Task: estimate the DFT (r2SCAN) result for an O atom (bonded to 2 In and 1 Ga; to 2 In, 1 Ga and 1 Zn without the defect; 3.32 Å from the defect) at interstitial H (charge -1; as a hydroxyl; nearest metals Ga at 2.3 Å, In at 2.4 Å, Ga at 2.4 Å, Ga at 2.6 Å and In at 3.0 Å) in amorphous-phase InGaZnO4 (remark: not checked against measurements; a learned potential made the glass; metals trap two of the electrons, and in HSE06 such forms are almost never as stable as charge +1; includes a lasting rearrangement of the glass; without the cell's charged background, about 0.2 eV higher per unit of positive charge; with the core hole its sign may differ).
Answer: O 1s binding energy shift in the initial-state approximation, relative to the O mean in the pristine film -0.20 eV and O 1s binding energy shift without final-state effects, relative to the same atom in the absence of the defect -0.50 eV